Al2Mg3Se6 [R3] by PET-OMAD-S (machine-learned potential) → elastic stiffness constant C44 14.67 GPa, Hill-averaged Poisson ratio 0.293, polycrystalline P-wave velocity 3.861 km s⁻¹, polycrystalline shear wave velocity 2.090 km s⁻¹, elastic-constant Debye temperature T_D 234.2 K